DFT results

Crystal  Space group  System  Method  Result
Ti3Nb2Al2C3  R-3m  neutral titanium on the niobium site, cell size N_atoms = 40  r2SCAN+D3(BJ)-ATM  DOS within ~0.4 eV of EF 0.343 states/eV per atom
CoCu6Al3  P3m1  lithium on the copper site (site 5 of 6), 16.7% Li doping  DFT-PBEsol  DOS within ~0.4 eV of EF 0.440 states/eV per atom; spin polarization P close to the Fermi level -25.71 %; net spin magnetisation per cell 1.074 μ_B; maximum local spin moment 1.067 μ_B